Task: estimate the GGA-PBEsol result for rhombohedral MgV2ZrO6 in R3 ((10-10)-layered antiferromagnetic order).
Answer: magnetic moment 0.00 Bohr magnetons per atom

Q: What does GGA-PBEsol give for orthorhombic Hf3Zr2MnGaSb2 in Amm2 (FM state)?
A: The magnetic moment is 0.36 Bohr magnetons per atom.

Task: estimate the r²SCAN result for tetragonal MnCu4S5 in I-4 (biaxially strained by -2% in the (001) plane) (remark: doubtful: the smearing may have much effect on the result).
Answer: magnetic moment 0.12 Bohr magnetons per atom

Task: estimate the HISS result for triclinic ZnCdMnNbO6 in P1 (FM state).
Answer: magnetic moment 0.40 Bohr magnetons per atom

Q: What does r²SCAN give for orthorhombic NbCo6Cu5 in Cmmm (lattice parameters set to NbCo6Al5 values)?
A: The magnetic moment is 0.79 Bohr magnetons per atom.

Task: estimate the GGA-PBEsol result for monoclinic CuCoP2O7 in C2 (pressure: 8 GPa) (remark: doubtful).
Answer: magnetic moment 0.36 Bohr magnetons per atom

Task: estimate the r²SCAN result for monoclinic Cr2TiTe2Se2 in Cm.
Answer: magnetic moment 1.13 Bohr magnetons per atom

Task: estimate the BEEF-vdW result for LaNi7O12 in Im-3 (at 9 GPa).
Answer: magnetic moment 0.23 Bohr magnetons per atom